r2SCAN+rVV10 on rev-vdW-DF2 geometries run on Cu(111) (clean surface), ordered monolayer of the phosphonic acid C6H2F5O3P (R-PO(OH)2 → RPO3H* + ½ H2, R = pentafluorophenyl) (remark: not checked against measurements; a small difference, which magnifies errors) finished: differential reaction energy per molecule from 2.60 to 3.04 molecules/nm² (negative = favorable) = -4.0 eV, differential reaction energy per molecule from 3.04 to 3.64 molecules/nm² (negative = favorable) = -2.5 eV
optB88-vdW//r2SCAN+rVV10 run on Mo(110) with a (2×1) array of threefold-coordinated O adatoms at a coverage of 0.5 ML, inhibitor layer of butanethiol (bound by BuSH → C4H9S* + ½ H2), 1.82 nm² of surface per supercell (remark: r2SCAN+rVV10 missed its lab check on layers' densities and losses) finished: incremental reaction energy per molecule from 3.3 to 3.9 molecules per nm² = -1.55 eV, incremental reaction energy per molecule from 3.9 to 4.4 molecules per nm² = -1.06 eV, incremental reaction energy per molecule from 4.4 to 5 molecules per nm² = -1.08 eV, incremental reaction energy per molecule from 5 to 5.5 molecules per nm² = -0.37 eV